First-principles data

V_N near the Si2N2O/Si(001) interface, 4.3 Å into the amorphous Si2N2O from interface 1, total charge +1, reaction: among the atoms of the N vacancy + H2, a step that breaks Si-Si and H-H and forms N-Si, Si-H, Si-H and Si-H by r2SCAN (remark: one path at one site in one model; a more direct path may be much lower; the H2 is bound to the site; not checked against measurements) -> activation energy of the forward reaction 0.03 eV, activation energy of the reverse reaction 1.01 eV
Si• with Ge, O and Si back bonds near the interface of HfO2/SiO2 on Si0.75Ge0.25(001) coherently strained to Si, 0.6 Å into the Si0.75Ge0.25 from interface 1, the upper (001) face of Si0.75Ge0.25 against SiO2, total charge 0, reaction: Si-H + HF → Si-F + H2 by r²SCAN+rVV10 (remark: one path at one site in one model; not checked against measurements) -> activation energy of the forward reaction 0.76 eV, activation energy of the reverse reaction 2.36 eV, total-energy change from initial to final state -1.61 eV
N dangling bond (backed by three Ga) near the interface of HfO2 on GaN(0001), 1.1 Å into the GaN from interface 2, the N face, (000-1), of GaN against HfO2, total charge 0, reaction: N• + H2 → N-H + H by r2SCAN (remark: one path at one site in one model; the start is hardly a minimum; the released atom ends up bonded, not free; not checked against measurements) -> activation energy of the forward reaction 0.01 eV, total-energy change from initial to final state -0.95 eV
a Ge dangling bond (backed by three Si) near the interface of SiO2 on relaxed Si0.75Ge0.25(001), 0.5 Å into the Si0.75Ge0.25 from interface 2, total charge 0, reaction: Ge• + H2 → Ge-H + H by RPBE (remark: one path at one site in one model; the released atom ends up bonded, not free; the reactants have a lower arrangement; the same calculation in HSE06 missed its lab check) -> activation energy of the forward reaction 0.14 eV, total-energy change from initial to final state -0.60 eV